tetragonal NbRu5Si4 (space group P4/mmm)
functional: optB88-vdW
remark: doubtful
density of states within about 0.2 eV of the Fermi energy: 0.380 states/eV per atom

trigonal MgCd4Hg3Te8 (space group P3m1)
functional: r²SCAN
crystal density: 6.181 g/cc
mean nearest-neighbour (NN) spacing: 2.834 angstrom
lattice parameter along the a axis: 4.632 angstrom
c-axis lattice parameter: 30.32 angstrom
average nearest-neighbor distance at the 4-coordinate Te site: 2.838 angstrom

cubic TaMnCoAl (space group F-43m)
functional: mBJ
remark: doubtful
directionally averaged hole effective mass (harmonic mean): 0.701 m₀

tetragonal Ag2In2SnSb (space group P-4m2)
functional: HISS
volume: 25.0 Å³ per atom